Simulation summary

We ran HSE06 on tetragonal Ca2ThGeMo2O12 (space group I4_1/a, no. 88) and found that its theoretical bandgap is 4.58 eV. When rhombohedral WO3 (space group R-3c, no. 167) is calculated with r2SCAN, the theoretical bandgap is 1.35 eV. As measured, WO3 (monoclinic, P21/c) has a band gap of 2.8 eV.